First-principles data

We ran r2SCAN on Ge7Ir8SiSr3 (P4mm, no. 99) and found that its density is 10.55 g/cm³, its energy above competing phases is 81 meV/atom, its cohesive energy is 5.56 eV/atom and its states at Fermi level is 0.29 per eV per atom.

When CNRe4 (P-6m2, no. 187) is calculated with r2SCAN, the density is 18.62 g/cm³, the energy above competing phases is 15 meV/atom, the cohesive energy is 7.06 eV/atom and the states at Fermi level is 0.27 per eV per atom.